## B2Cl3I3 (Pm), at 3 GPa
r²SCAN+D3(BJ) results
calculated minimum vertical band gap: 3.008 eV

## Hg2 Ni1 Rh1 (P4/mmm)
MACE-MPA-0 (machine-learned potential) results
remark: doubtful: it relaxed to a cell whose proportions differ from the given one's by over 8%
stiffness matrix element C44: 74.16 GPa
Hill-averaged Poisson ratio: 0.390
longitudinal sound speed in the polycrystalline material: 3.425 km s⁻¹
polycrystalline transverse sound velocity: 1.453 km s⁻¹
elastic-constant Debye temperature TD: 191.2 K

## In1 Ru2 Ti1 (Fm-3m)
TM results
density of states within about 0.2 eV of the Fermi energy: 1.002 states/eV per atom
avg. Fermi velocity vF: 2.710 10⁵ m/s

## In2Al2PSb3 (R3m), -3% biaxial strain in the (0001) plane
DFT (LDA) results
density of states within about 0.2 eV of the Fermi energy: 0.086 states/eV per atom